* InScAlN3 [Cm]: PET-OMat-S+D3(BJ) (machine-learned potential) elastic Debye temperature 513.0 K